{"formula": "Si DB (SiO2≡Si•) near the SiO2/strained Si0.75Ge0.25(110) interface (Si0.75Ge0.25 lattice-matched to Si)", "case": "1.4 Å into the amorphous SiO2 from interface 1, total charge 0, reaction: Si-H + HCl → Si-Cl + H2", "xc": "r2SCAN", "remark": "one path at one site in one model; the products have a lower arrangement; not checked against measurements", "energy of the final state with respect to the neutral passivated site alone and a free HCl molecule [eV]": -0.04}